Calculated properties

## 4H-SiC (space group P6_3mc, #186), F_C-Ti_Si pair, 4H polytype, charge 0, spin 1/2, on the hexagonal site of Si and the quasi-cubic site of C, about Cs symmetry, nucleus: C with 4 Si at 1.85 to 1.89 Å, 3.53 Å from the atom with the most spin, mean of 2 alike
HSE results
carbon-13 contact hyperfine coupling: 9.96 MHz
axial component b of the carbon-13 hyperfine tensor (A∥ = a + 2b): 1.93 MHz
site spin magnetisation (Voronoi-cell integration): 0.016 electrons
atomic s spin population ρ_s (PAW sphere): 0.002 electrons
net p-electron spin within the atom's projector augmented-wave sphere: 0.008 electrons

## C (space group Fd-3m, #227), Ni_C center, charge 0, spin 1, about C3v symmetry, nucleus: C with 4 C at 1.52 to 1.55 Å, 2.47 Å from the atom with the most spin, mean of 3 alike
HSE results
carbon-13 contact hyperfine coupling: -6.54 MHz
axial component b of the carbon-13 hyperfine tensor (A∥ = a + 2b): 0.61 MHz
site spin magnetisation (Voronoi-cell integration): -0.004 electrons
atomic s spin population ρ_s (PAW sphere): -0.002 electrons
net p-electron spin within the atom's projector augmented-wave sphere: -0.008 electrons